Simulation summary

Compound  Symmetry  Case  Functional  Remark  Result
SiOCH model surface of methylated a-SiO2 (2.8 Si-CH3/nm², 1.4 OH/nm²)  -  reaction O-H* + Ru(EtCp)(dmpd) → O-Ru(EtCp)* + Hdmpd (Ru(EtCp)(dmpd) = (2,4-dimethylpentadienyl)(ethylcyclopentadienyl)ruthenium) at a full inhibitor layer of acetic acid (bound by AcOH + OH* → C2H3O2* + H2O; 0.7 per nm²), 1.45 nm² surface unit cell  rev-vdW-DF2//r2SCAN+rVV10  not checked against measurements; one patch of a glass that a learned potential made; the slab may have a lower form; the top may be a constrained point on the way into the layer  apparent activation energy relative to the separated reactants 1.01 eV; barrier height measured from the adsorbed state 1.63 eV; transition-state destabilization by the inhibitor (positive if raised), inhibited minus uninhibited surface at their respective best sites 0.52 eV
InGaZnO4 (amorphous, low density, 4.75 g/cm³)  -  O atom (neighbours Zn at 1.87 Å (which has 4 O), Zn at 1.99 Å (4 O), Zn at 2.06 Å (5 O), In at 2.24 Å (5 O)), pristine, quenched model 3, 1 eV broadening, energies calibrated against the measured ZnO peak  LAK with a full core hole on r2SCAN geometries  not checked against measurements; a learned potential made the glass  O K-edge absorption intensity at the top of peak 1 of 3 (as a cross section) 1.01 Mb; σ_abs at O K-edge peak 2 of 3 0.58 Mb; O K-edge XAS peak height (absolute cross section, 3rd of 3 peaks) 0.54 Mb
monoclinic HfO2  P2_1/c  substitutional W impurity at the Hf site, N↑ − N↓ equivalent to 0 μB at q = +2 and 1 μB at q = +1  HSE06 hybrid DFT  such values missed their lab check  luminescence band width at 0 K for capture of an electron by the defect with charge +2 0.55 eV
H-covered Si(001)-2×1, strained by −1.5% in its plane  -  reaction H* + H* → H2(g) (recombinative desorption) at the two atoms of one dimer (Si-H and Si-H), 2.29 nm² cell  HSE06-D3(BJ)//r2SCAN+rVV10  r2SCAN+rVV10 missed its lab check on barriers  energy barrier 2.65 eV; reverse activation energy from the adsorbed products 0.53 eV